When a Ga atom (bonded to 4 O at 1.81 to 1.90 Å) in amorphous gallium zinc oxide with an atomic Ga:Zn ratio of 5:1 (quenched sample no. 8, free of defects) is calculated with r²SCAN (remark: such values missed their lab check; a learned potential made the glass), the ⁷¹Ga quadrupole coupling constant (C_Q) is -17.7 MHz and the η (EFG) is 0.68.